Q: What does DFT (PBEsol) give for BaSrTi2O6 [Imm2] (-0.75% biaxial strain in the (001) plane)?
A: The distance from barium to the furthest atom in its first coordination sphere is 2.874 Å and the ε$_⊥$ (normal to the (001) plane) is 0.467 %.